Computed values

## ordered Sn0.8Ge0.2S (R-3m)
MACE-MPA-0 (machine-learned potential) results
incompressibility: 61 GPa

## kesterite Ag2ZnSiS4
r2SCAN+D3(BJ)-ATM results
remark: without LO-TO splitting
highest phonon wavenumber at q = 0 (without LO–TO splitting): 503 1/cm

## AgLaSn (P4/nmm)
HISS+SOC results
theoretical bandgap: 0.00 eV

## VTi2Se4Te2 (C2/m)
r2SCAN+rVV10 results
DOS near EF (about ±0.2 eV): 0.450 states/eV per atom
spin polarization near the Fermi level: 61.61 %
maximum atom-resolved spin moment: 1.616 μ_B